Calculated properties

According to LDA, monoclinic lead titanium ruthenium oxide Pb2TiRuO6 [#6] (remark: doubtful: it includes the strain energy of another functional's geometry) has an energy of mixing from PbRuO3 and PbTiO3 in the P21/m structure of 33.89 meV/atom.